Ta$_4$Nb$_4$Co (#139) / HSE06 hybrid DFT / electronic DOS in a window of about ±0.4 eV centered on the Fermi energy: 0.759 states/eV per atom / E$_{mix}$ (ref. Ta$_8$Co and Nb$_8$Co, both I4/mmm): 28.31 meV per atom
Si6GeSn5 (Cm), neutral Si vacancy (site 4 of 6), 36-atom cell / r2SCAN meta-GGA / mean outward NN displacement Δr around the defect: -0.470 Å / maximum host-atom displacement Δr$_{max}$: 1.922 Å